First-principles data

Neutral interstitial oxygen in BaCuGa₃ (I4mm) (25-atom supercell, referenced to the pure elements) was studied in DFT (PBEsol), where its E_f equals -2.44 eV. A neutral titanium vacancy (8-fold site) in Ti₃MnRh₂ (P4/mmm) (24-atom supercell, referenced to the pure elements) was studied in DFT (PBEsol), where its E_f equals 1.92 eV. Within r2SCAN+SOC, a neutral copper-on-rhodium antisite defect (next to 4 Al and 4 Cu) in Rh₄CuAl₃ (Pmmm) (32-atom supercell, referenced to the pure elements) is found to have an E_f of 0.78 eV. A neutral phosphorus-on-aluminum antisite defect (site 1 of 6) in Al₆P₃AsSb₂ (P3m1) (48-atom supercell, referenced to the pure elements) was studied in r2SCAN meta-GGA, where its E_f equals 1.66 eV. Within PET-OMat-S (machine-learned potential), neutral interstitial hydrogen in Y₃Ni₂Zn (P4/mmm) (24-atom supercell, referenced to the pure elements) is found to have an E_f of -0.45 eV. Within r2SCAN meta-GGA, neutral interstitial argon in Ag₁₂Zn₃Sn (P4/mmm) (32-atom supercell, referenced to the pure elements) is found to have an E_f of 5.34 eV. Within r2SCAN meta-GGA, a neutral aluminum-on-ruthenium antisite defect in RuCuAl₄ (I4/mmm) (24-atom supercell, referenced to the pure elements) is found to have an E_f of 2.84 eV. Within DFT (PBEsol), a neutral tantalum-on-zirconium antisite defect (site 3 of 3) in Zr₃TaWC₅ (Cm) (30-atom supercell, referenced to the pure elements) is found to have an E_f of 0.38 eV. A neutral barium interstitial in ordered Ba₀.₀₆₂₅Sr₀.₉₃₇₅ (P4/mmm) (in the strontium-rich limit, using a cell of 32 atoms) was studied in r2SCAN meta-GGA, where its E_f equals 1.65 eV. A neutral selenium-on-tellurium antisite defect in SnGeSeTe (Pm) (32-atom supercell, referenced to the pure elements) was studied in DFT (PBEsol), where its E_f equals -0.23 eV. A neutral O vacancy (site 3 of 4) in LaPO4 (P21/c) (24-atom cell, from the pure elements) was studied in r2SCAN+rVV10, where its E_f equals 5.08 eV. Within rSCAN, a neutral tin vacancy (site 4 of 4) in SrY₂Sn₉ (P4/mmm) (24-atom supercell, referenced to the pure elements) (remark: doubtful: it includes the strain energy of another functional's geometry) is found to have an E_f of 0.48 eV. Within PBEsol+D3, a neutral potassium-on-sodium antisite defect in CsKNaP (P3̄m1) (32-atom supercell, referenced to the pure elements) (remark: doubtful: it includes the strain energy of another functional's geometry) is found to have an E_f of 0.20 eV. Within SOGGA, a neutral yttrium vacancy (next to 3 S and 3 Te) in Y₃Te₂S₂ (P1̄) (35-atom supercell, referenced to the pure elements) (remark: doubtful: it includes the strain energy of another functional's geometry) is found to have an E_f of 3.50 eV. A neutral tungsten vacancy in Nb₆WRh (I4/mmm) (32-atom supercell, referenced to the pure elements) was studied in HSE06 hybrid DFT (remark: doubtful: it includes the strain energy of another functional's geometry), where its E_f equals 2.42 eV. Within DFT (PBEsol), a neutral oxygen vacancy (site 1 of 3) in K₂SrTa₂O₇ (I4/mmm) (24-atom supercell, referenced to the pure elements) is found to have an E_f of 5.93 eV. A neutral platinum vacancy (next to 5 Mg and 3 Zr) in Mg₂ZrPt₃ (P3̄m1) (36-atom supercell, referenced to the pure elements) was studied in PET-OMAD-S (machine-learned potential), where its E_f equals 1.66 eV. A neutral oxygen interstitial in FeAg₂CuO₄ (P2/m) (32-atom supercell, referenced to the pure elements) was studied in N12 (remark: doubtful: it includes the strain energy of another functional's geometry), where its E_f equals 2.89 eV. A neutral scandium vacancy in LaScGa₆ (P4/mmm) (32-atom supercell, referenced to the pure elements) was studied in PET-OMat-S (machine-learned potential), where its E_f equals 2.29 eV. A neutral cobalt-on-iron antisite defect (next to 4 Fe, 4 Mn and 4 Ni) in MnFe₄CoNi₂ (P2/m) (32-atom supercell, referenced to the pure elements) was studied in r2SCAN meta-GGA (remark: doubtful: it includes the strain energy of another functional's geometry), where its E_f equals -0.45 eV. Within DFT (PBEsol), a neutral scandium-on-yttrium antisite defect in YScCSe (R3m) (64-atom supercell, referenced to the pure elements) is found to have an E_f of 0.08 eV. Within HSE06 hybrid DFT, a neutral zinc vacancy in Sr₂Au₆Zn₃ (R3̄c) (44-atom supercell, referenced to the pure elements) (remark: doubtful: it includes the strain energy of another functional's geometry) is found to have an E_f of 0.95 eV. A neutral Al-on-As antisite (site 2 of 3) in Al7P2As5 (I-4m2) (70-atom cell, from the pure elements) was studied in DFT (PBEsol), where its E_f equals 3.91 eV. A neutral rubidium vacancy (site 1 of 2) in Rb₂Po₃ (Cc) (in the rubidium-rich limit, using a cell of 30 atoms) was studied in r2SCAN meta-GGA, where its E_f equals 2.76 eV.